Calculations on the (110) surface of Co-Ni-Cu-Al compound CoNiCuAl3 [No. 99] (d_slab = 4.1 Å) with r2SCAN meta-GGA yield a calculated bandgap of 0.00 eV. Calculations on the V-Cr-Ru compound V3Cr2Ru [No. 123] with HSEsol yield a calculated bandgap of 0.00 eV. With HSE06 hybrid DFT, we obtain for the (110) surface of Na3BrI2 [No. 139] (d_slab = 12.6 Å) a calculated bandgap of 4.83 eV. With r2SCAN meta-GGA, we obtain for the (10-11) surface of In2Se [P-3m1] (8.9 Å film) a calculated bandgap of 0.00 eV. Calculations on the (10-10) surface of Ca3ZnAl3Ge2 [P-62m] (18.1 Å film) with HSE06 hybrid DFT yield a calculated bandgap of 0.00 eV. With HSE06 hybrid DFT, we obtain for the (11-20) surface of ordered YTe0.5Se0.5 [No. 194] (d_slab = 8.2 Å) a calculated bandgap of 0.00 eV. With DFT-LDA, we obtain for the (001) surface of platinum gallium silicide Pt2GaSi [No. 11] (d_slab = 12.5 Å) a calculated bandgap of 0.00 eV. With HSE06 hybrid DFT, we obtain for YAgTeSe [P2/m] a calculated bandgap of 1.29 eV. With TASK, we obtain for the (110) surface of beryllium cadmium oxide BeCdO2 [No. 122] (d_slab = 6.5 Å) a calculated bandgap of 3.02 eV. Calculations on the Mg-Ga-Pb compound Mg4GaPb [No. 123] with DFT (PBEsol) yield a calculated bandgap of 0.00 eV. Calculations on the (100) surface of thallium mercury tin telluride Tl2HgSnTe4 [No. 121] (d_slab = 4.2 Å) with HISS+SOC yield a calculated bandgap of 0.92 eV. Calculations on the (100) surface of sodium copper zirconium telluride NaCuZrTe3 [No. 62] (d_slab = 22.1 Å) with r2SCAN meta-GGA (remark: doubtful: the gap is so narrow that the bands may be crossed or inverted) yield a calculated bandgap of 0.13 eV.